formula	space group	system	experiment	method	result
PdLi	P-6m2	-	-	DFT-r2SCAN	electronic DOS in a window of about ±0.2 eV centered on the Fermi energy 0.284 states/eV per atom; mean Fermi speed 8.081 10⁵ m/s; ħω_p (directional average) 6.266 eV; unscreened plasma energy in the basal plane 7.269 eV; intraband plasma frequency ω_p (E ∥ c) 3.480 eV; direction-averaged resistivity scaling figure of merit (ρ_0λ) 12.28 10⁻¹⁶ Ω m²
rock-salt TaC	-	(001) plane strained biaxially by +1.6%	unstrained TaC (fcc, Fm-3m): resistivity 30 μΩ cm (pyrolytic deposit)	DFT-r2SCAN	intrinsic resistivity at 300 K 25.1 micro-ohm cm